K2NaScAs2 [Ibam, #72]
functional: r2SCAN+rVV10
effective mass of holes in the c direction: 0.59 m0
m_h* along a: 1.1 m0

Tl4OF2 [I-42m, #121]
functional: r2SCAN+rVV10
ab-plane hole mass: 0.72 m0
effective mass of holes in the c direction: 43 m0

Tl2YInBr6 [R3, #146]
functional: r2SCAN+rVV10
ab-plane hole mass: 1.1 m0
effective mass of holes in the c direction: 8.1 m0

FrGeCl3 [R3m, #160]
functional: r2SCAN+rVV10
ab-plane hole mass: 0.29 m0
effective mass of holes in the c direction: 0.27 m0

RaAl2Sb2O7 [R32, #155]
functional: r²SCAN
ab-plane hole mass: 5.2 m0
effective mass of holes in the c direction: 1.2 m0

C20H15BrO3S [P2_1, #4]
functional: r2SCAN+rVV10
m_h* along a: 5.6 m0
b-axis hole effective mass: 10 m0

K6InTe4Cl [P63mc]
functional: r2SCAN+rVV10
ab-plane hole mass: 3.0 m0
effective mass of holes in the c direction: 0.59 m0

NaLiSc2F8 [Cmmm]
functional: r²SCAN
m_h* along a: 3.8 m0
effective mass of holes in the c direction: 6.4 m0
b-axis hole effective mass: 11 m0

ZnOs2O6 [P4_2/mnm, #136]
functional: r²SCAN
ab-plane hole mass: 1.8 m0

IrSbS4 [C2/m]
functional: r2SCAN+rVV10
b-axis hole effective mass: 0.48 m0
hole effective mass at 27° from the normal to the ab plane: 1.0 m0
hole mass along an axis tilted 7° from [10−1]: 3.4 m0

zabuyelite (lithium carbonate) [C2/c, #15]
functional: r²SCAN
hole effective mass at 11 degrees from the direction perpendicular to the bc plane: 2.9 m0
b-axis hole effective mass: 19 m0
hole mass 11° off the c-axis: 41 m0

C5H4BrNO [Pna2_1, #33]
functional: r2SCAN+rVV10
effective mass of holes in the c direction: 17 m0
m_h* along a: 24 m0

MgInMoO4 [Imma, #74]
functional: r2SCAN+U
b-axis hole effective mass: 2.4 m0
effective mass of holes in the c direction: 13 m0
m_h* along a: 16 m0

CsRb2Ga9 [I-4m2, #119]
functional: r²SCAN
ab-plane hole mass: 0.17 m0
effective mass of holes in the c direction: 1.0 m0

SnV2WO8 [Cmmm, #65]
functional: r2SCAN+U
b-axis hole effective mass: 2.2 m0
m_h* along a: 2.5 m0
effective mass of holes in the c direction: 16 m0

KPrS2 [R-3m]
functional: r2SCAN+rVV10
ab-plane hole mass: 0.71 m0
effective mass of holes in the c direction: 3.1 m0